{"formula": "SnSiO4", "sg": "I41md", "case": "(110) surface", "xc": "DFT-r2SCAN", "surface formation energy [J/m2]": 0.97}
{"formula": "Sn2HgCa6Te9", "sg": "P-31m, #162", "case": "(0001) surface plane", "xc": "DFT-r2SCAN", "remark": "may be polar", "surface formation energy [J/m2]": 0.72}